When Zr4C (space group Pm-3m, cubic) is calculated with DFT-r2SCAN, the near-Fermi-level density of states (DOS, window half-width ≈ 0.2 eV) is 1.167 states/eV per atom, the Voigt–Reuss–Hill shear modulus is 58.13 GPa, the VRH Young's modulus is 151.7 GPa, the C11 is 201.3 GPa, the C12 is 93.46 GPa and the C44 is 61.13 GPa.

We ran DFT-HSE06 on BiAlH6 (space group Fm-3m, cubic) and found that its near-Fermi-level density of states (DOS, window half-width ≈ 0.2 eV) is 0.035 states/eV per atom.

When Ru2Al3 (space group I4/mmm, tetragonal) (under uniaxial strain of -1.5% in the [100] direction) is calculated with DFT (LDA) (remark: doubtful: the average over energy may be far from the value at the Fermi level itself, and can even change the other way), the near-Fermi-level density of states (DOS, window half-width ≈ 0.2 eV) is 0.276 states/eV per atom.

When WAlO4 (space group Cmmm, orthorhombic) is calculated with SCAN, the near-Fermi-level density of states (DOS, window half-width ≈ 0.2 eV) is 0.145 states/eV per atom.

We ran MS-B86bl on Sr6In2O (space group Fm-3m, cubic) (+1% [111] uniaxial strain, lateral dimensions fixed) and found that its near-Fermi-level density of states (DOS, window half-width ≈ 0.2 eV) is 1.149 states/eV per atom.

We ran MS-PBEl on Ta2WSiC4 (space group P3m1, trigonal) (ε_biax = +1.5% in the (0001) plane) and found that its near-Fermi-level density of states (DOS, window half-width ≈ 0.2 eV) is 0.483 states/eV per atom.

We ran WC on CoPt2 (space group I4/mmm, tetragonal) and found that its near-Fermi-level density of states (DOS, window half-width ≈ 0.2 eV) is 0.905 states/eV per atom, its average electron speed at the Fermi level is 4.466 10⁵ m/s, its spin polarisation of the electronic states near the Fermi level is -46.17 % and its largest single-site spin moment (m_max) is 1.959 Bohr magnetons.

We ran rMS-RPBEl on YZn4In (space group Cmmm, orthorhombic) and found that its near-Fermi-level density of states (DOS, window half-width ≈ 0.2 eV) is 0.300 states/eV per atom.

When Zr4GaSiC2 (space group P-6m2, hexagonal) (ε_biax = -1.2% in the (10-10) plane) is calculated with BEEF-vdW, the near-Fermi-level density of states (DOS, window half-width ≈ 0.2 eV) is 0.358 states/eV per atom.

When CoB (space group Pnma) is calculated with DFT-r2SCAN, the near-Fermi-level density of states (DOS, window half-width ≈ 0.2 eV) is 0.193 states/eV per atom, the Voigt–Reuss–Hill shear modulus is 163.6 GPa, the VRH Young's modulus is 420.4 GPa, the ν_VRH is 0.285, the longitudinal sound velocity v_l (polycrystalline) is 8.424 km s⁻¹ and the aggregate shear-wave velocity V_S is 4.620 km s⁻¹.

We ran vdW-DF-C09 on Pb2SnZnTe4 (space group P4/mmm) and found that its near-Fermi-level density of states (DOS, window half-width ≈ 0.2 eV) is 0.199 states/eV per atom.

When TaNb2Mo3 (space group P2/m, monoclinic) (ε_biax = -0.5% in the (001) plane) is calculated with rMS-RPBEl, the near-Fermi-level density of states (DOS, window half-width ≈ 0.2 eV) is 0.649 states/eV per atom.

When Co2PtPd (space group Pmmm, orthorhombic) (constrained to the Co2PtCu lattice) is calculated with DFT-HSE06, the near-Fermi-level density of states (DOS, window half-width ≈ 0.2 eV) is 0.443 states/eV per atom, the spin polarisation of the electronic states near the Fermi level is -45.18 % and the largest single-site spin moment (m_max) is 2.249 Bohr magnetons.

When NbSnPtS6 (space group P3m1, trigonal) (under 4 GPa pressure) is calculated with LAK, the near-Fermi-level density of states (DOS, window half-width ≈ 0.2 eV) is 0.254 states/eV per atom.

When Fe3Se2 (space group Cmcm, orthorhombic) is calculated with DFT-PBEsol, the near-Fermi-level density of states (DOS, window half-width ≈ 0.2 eV) is 1.159 states/eV per atom, the spin polarisation of the electronic states near the Fermi level is -23.64 % and the largest single-site spin moment (m_max) is 1.672 Bohr magnetons.

When PtSnMoS6 (space group P3m1) (on the lattice of PtSnMoSe6) is calculated with MS-PBEl, the near-Fermi-level density of states (DOS, window half-width ≈ 0.2 eV) is 0.304 states/eV per atom.

We ran HISS on MnCo2Ga3 (space group P4/mmm, tetragonal) and found that its near-Fermi-level density of states (DOS, window half-width ≈ 0.2 eV) is 0.321 states/eV per atom, its spin polarisation of the electronic states near the Fermi level is -29.83 % and its largest single-site spin moment (m_max) is 4.465 Bohr magnetons.

We ran r2SCAN+rVV10 on NiSi (space group Pmmn) (+3.38% shear strain between [001] and [010]) and found that its near-Fermi-level density of states (DOS, window half-width ≈ 0.2 eV) is 0.257 states/eV per atom, its average electron speed at the Fermi level is 6.126 10⁵ m/s, its energy difference ΔE with respect to the unstrained lattice is 5.632 meV/atom and its shear stress is 4.741 GPa.

We ran rSCAN on W3Mo2N5 (space group Cm) (+0.5% biaxial strain in the (001) plane) and found that its near-Fermi-level density of states (DOS, window half-width ≈ 0.2 eV) is 0.519 states/eV per atom.

We ran rSCAN on Hf4C3Se (space group Cmmm) and found that its near-Fermi-level density of states (DOS, window half-width ≈ 0.2 eV) is 0.233 states/eV per atom.

When Pt3TeS3Se2 (space group P3m1, trigonal) is calculated with r2SCAN+D3(BJ), the near-Fermi-level density of states (DOS, window half-width ≈ 0.2 eV) is 0.144 states/eV per atom.

We ran DFT-PBEsol on CaCu6As2 (space group P4/mmm, tetragonal) (under +3.38% shear between [110] and [001]) and found that its near-Fermi-level density of states (DOS, window half-width ≈ 0.2 eV) is 0.315 states/eV per atom, its energy difference ΔE with respect to the unstrained lattice is 1.875 meV/atom and its shear stress is 1.159 GPa.

We ran DFT (LDA) on NiAuPd3Al (space group P-6m2, hexagonal) (constrained to the NiAuPd3In lattice) and found that its near-Fermi-level density of states (DOS, window half-width ≈ 0.2 eV) is 0.572 states/eV per atom.

We ran DFT-r2SCAN on A15 Ta3Sn (ε_biax = -2% in the (110) plane) and found that its near-Fermi-level density of states (DOS, window half-width ≈ 0.2 eV) is 0.951 states/eV per atom, its energy difference ΔE with respect to the unstrained lattice is 9.947 meV/atom and its half-trace of the in-plane stress tensor (compression negative) is -4.770 GPa.

We ran AM05 on Rb2CoF6 (space group Fm-3m, cubic) and found that its near-Fermi-level density of states (DOS, window half-width ≈ 0.2 eV) is 0.901 states/eV per atom, its spin polarisation of the electronic states near the Fermi level is -100 % and its largest single-site spin moment (m_max) is 0.819 Bohr magnetons.

When Ba2SrTlO (space group P4/mmm, tetragonal) is calculated with DFT (LDA), the near-Fermi-level density of states (DOS, window half-width ≈ 0.2 eV) is 0.640 states/eV per atom, the Voigt–Reuss–Hill shear modulus is 24.71 GPa, the VRH Young's modulus is 62.51 GPa, the C11 is 75.26 GPa, the C12 is 17.72 GPa and the C13 is 34.03 GPa.

When MgTi2C (space group R-3m) (+3.6% shear strain between [11-20] and [0001]) is calculated with vdW-DF-cx, the near-Fermi-level density of states (DOS, window half-width ≈ 0.2 eV) is 0.498 states/eV per atom and the average electron speed at the Fermi level is 2.799 10⁵ m/s.

We ran DFT-PBEsol on Ta3Nb2Rh (space group P4/mmm, tetragonal) (+1.5% (001) biaxial strain, out-of-plane dimension fixed) and found that its near-Fermi-level density of states (DOS, window half-width ≈ 0.2 eV) is 0.841 states/eV per atom, its energy difference ΔE with respect to the unstrained lattice is 10.44 meV/atom and its half-trace of the in-plane stress tensor (compression negative) is 6.851 GPa.

We ran LAK on Ir7Sn (space group Fm-3m, cubic) and found that its near-Fermi-level density of states (DOS, window half-width ≈ 0.2 eV) is 0.695 states/eV per atom.

When MgCdHg4P4 (space group C2/m, monoclinic) is calculated with HLE17, the near-Fermi-level density of states (DOS, window half-width ≈ 0.2 eV) is 0.117 states/eV per atom.

When HfSc2Pt2Ag3 (space group Amm2, orthorhombic) is calculated with r2SCAN+SOC, the near-Fermi-level density of states (DOS, window half-width ≈ 0.2 eV) is 0.540 states/eV per atom.

We ran DFT-HSE06 on NbPt2Se5Te (space group P3m1, trigonal) and found that its near-Fermi-level density of states (DOS, window half-width ≈ 0.2 eV) is 0.273 states/eV per atom.